Simulation summary

r2SCAN predicts that Ba$_2$PtGe (P2$_1$/m) has a states at the Fermi level of 0.21 per eV per atom.
r2SCAN predicts that Ca$_2$Rh$_3$GaSi$_4$ (P$\bar{4}$m2) has a states at the Fermi level of 0.51 per eV per atom.
r2SCAN gives Li2Ca3Al (P-3m1) a states at the Fermi level of 0.60 per eV per atom.
r2SCAN predicts that Ce2SbO2 (I4/mmm) has a states at the Fermi level of 1.35 per eV per atom.
r2SCAN predicts that V$_{12}$PtGe$_3$ (Pmmm) has a states at the Fermi level of 1.03 per eV per atom.
r2SCAN gives YNiRu$_2$B (P4/mmm) a states at the Fermi level of 0.66 per eV per atom.
r2SCAN+rVV10 gives La$_5$GeS$_4$ (I4/m) a states at the Fermi level of 0.44 per eV per atom.
r2SCAN gives Zr$_3$Ir$_2$ (P$\bar{3}$m1) a states at the Fermi level of 0.58 per eV per atom.
r2SCAN predicts that Ba$_2$PdCu$_2$ (C2/m) has a states at the Fermi level of 0.49 per eV per atom.
r2SCAN predicts that EuMnH$_5$ (Pnma) has a states at the Fermi level of 0.14 per eV per atom.
r2SCAN gives La$_3$MgPt$_8$ (R3m) a states at the Fermi level of 0.43 per eV per atom.
r2SCAN gives LaMn$_2$GeP (I4mm) a states at the Fermi level of 0.39 per eV per atom.